Computed values

[HSE06 hybrid DFT] BaGa2O4 in No. 9, Al dopant on a Ga site (AlGa) (site 1 of 2), 1/8 substitution: computed max. energy gap near EF = 4.733 eV, computed energy separation between the highest filled and lowest empty states = 4.733 eV
[r²SCAN+D3(BJ)] MgCdZnO3 in No. 10, neutral antisite Mg on the Zn sublattice (MgZn) (site 1 of 2), supercell of 24 atoms: computed max. energy gap near EF = 1.316 eV, computed energy separation between the highest filled and lowest empty states = 1.316 eV